Calculated properties

r2SCAN+rVV10 predicts that GaN with dual cation substitution by Ca (33.3%) and Nb (16.7%) in the layered-hexagonal (h-BN-type) phase, layers held planar (fully relaxed, single Ga$_{24}$Ca$_{16}$Nb$_{8}$N$_{48}$ SQS) has a mean net Bader charge of Ga of 1.61 e, a mean net Bader charge of Nb of 2.36 e, a mean net Bader charge of Ca of 1.44 e and a mean net Bader charge of N of -1.68 e. r2SCAN+rVV10 gives antipolar o-ZrO$_{2}$ (Pbca) with 9.38% of cation sites occupied by Ga and 9.38% by V (fully relaxed, single Zr$_{26}$Ga$_{3}$V$_{3}$O$_{64}$ SQS) a mean net Bader charge of Ga of 2.02 e, a mean net Bader charge of Zr of 2.69 e, a mean net Bader charge of V of 2.32 e and a mean net Bader charge of O of -1.29 e. r2SCAN+rVV10 predicts that zincblende GaN with 8.33% Cr cation substitution (fully relaxed, single Ga$_{44}$Cr$_{4}$N$_{48}$ SQS) has a mean net Bader charge of Ga of 1.65 e, a mean net Bader charge of Cr of 1.56 e and a mean net Bader charge of N of -1.64 e. r2SCAN+rVV10 gives GaN with dual cation substitution by Be (12.5%) and Si (12.5%) in the layered-hexagonal (h-BN-type) phase, layers held planar (fully relaxed, single Ga$_{36}$Be$_{6}$Si$_{6}$N$_{48}$ SQS) a mean net Bader charge of Ga of 1.70 e, a mean net Bader charge of Si of 3.13 e, a mean net Bader charge of Be of 1.74 e and a mean net Bader charge of N of -1.88 e. r2SCAN+rVV10 predicts that NaCl-type GaN with 16.7% Zn and 16.7% Sn substitution on the cation sublattice (fully relaxed, single Ga$_{32}$Zn$_{8}$Sn$_{8}$N$_{48}$ SQS) has a mean net Bader charge of Ga of 1.73 e, a mean net Bader charge of Sn of 2.22 e, a mean net Bader charge of Zn of 1.20 e and a mean net Bader charge of N of -1.73 e. r2SCAN+rVV10 predicts that GaN with dual cation substitution by Sr (12.5%) and Zr (12.5%) in the layered-hexagonal (h-BN-type) phase, layers held planar (fully relaxed, single Ga$_{36}$Sr$_{6}$Zr$_{6}$N$_{48}$ SQS) has a mean net Bader charge of Ga of 1.64 e, a mean net Bader charge of Zr of 2.33 e, a mean net Bader charge of Sr of 1.42 e and a mean net Bader charge of N of -1.70 e.